DFT results

When ScSbTe3 (P21/m) is calculated with r2SCAN+rVV10, the magnetic moment is 0.00 μB/atom.